Computed values

- In-Ga-Zn oxide (amorphous, 4:1:1 metal atomic ratio), In atom (neighbours O at 2.06, 2.09, 2.11, 2.13 and 2.21 Å; nearest metal Ga at 3.13 Å; 2.48 Å from the defect) at an O vacancy (charge +2; the missing O was bonded to 3 In and 1 Ga; nearest metals Ga at 2.1 Å, In at 2.5 Å, In at 2.5 Å, In at 2.6 Å and Zn at 2.8 Å): LAK on r2SCAN geometries (remark: such values missed their lab check, which had only other elements; a learned potential made the glass) quadrupole coupling C_Q of ¹¹⁵In 140 MHz, field-gradient asymmetry η 0.45
- the Σ3 (111) twin boundary in B20 CoSi: DFT-PBEsol (remark: not checked against measurements) grain boundary energy 1.397 J/m²